crystal  symmetry  system  functional  remark  result
Y2CoCuO6  R-3  -  M06-SX  doubtful  calculated bandgap 2.1 eV
Mg4La4CdHg3In4  P-43m  -  PET-OMat-S (machine-learned potential)  -  formation energy -0.5 eV per atom
Co2PdSi2  P4/mbm  +2.4% biaxial strain in the (100) plane  LAK  -  calculated bandgap 0.0 eV
Sc2TaNbO8  Pnc2  +2.4% biaxial strain in the (001) plane, other dimensions held  DFT-r2SCAN  -  harmonic mean of the directional hole effective masses 2.205 m_0; average in-plane normal stress (+ tensile, − compressive) 10.48 GPa
Cu2PbGeS2Se2  C2  on the lattice of Cu2CdGeS2Se2  DFT-HSE06  -  calculated bandgap 1.3 eV
SrPbPI  Pmm2  -  rVV10  -  strong-absorption onset (α = 10 μm⁻¹) 1.446 eV; reflectance (589 nm) 28.28 %; refractive index n (λ = 589 nm) 3.059; Im(ñ) at 589 nm 0.766; refractive index n (λ = 193 nm) 1.115; Im(ñ) at 193 nm 1.144
MgHg3S4  R3m  -  PET-MAD-S 1.6 (machine-learned potential)  -  formation energy -0.6 eV per atom
Sr2P2O2Se3  C2/m  -  DFT-HSE06  -  mean radius of the first coordination shell around the phosphorus site 1.567 angstrom